Crystal	Space group	Case	Theory	Remark	Result
a-InGaZnO4 model prepared by cooling at 3 K/ps	-	O atom (neighbours Ga at 1.87 Å (which has 4 O), Zn at 1.99 Å (4 O), In at 2.04 Å (5 O)), non-defective cell, melt-quench realization 2, spectrum broadened by 1 eV, photon energies calibrated using the experimental ZnO peak	r2SCAN with half a core hole	not checked against measurements; a learned potential made the glass	peak cross-section of the O K-edge absorption (1st of 2 peaks) 1.10 Mb; peak cross-section of the O K-edge absorption (2nd of 2 peaks) 0.48 Mb
alpha-quartz SiO2	P3221	substitutional vanadium on the silicon site, charge -1, spin 1, about C2 symmetry, nucleus: V with 4 O at 1.86 Å, part of the defect and with the most spin	HSE	transition-metal guests' couplings missed their lab check; the orbital term is left out, and may be large	isotropic ⁵¹V hyperfine coupling a -126 MHz; axial ⁵¹V hyperfine coupling b (A∥ = a + 2b) 0.96 MHz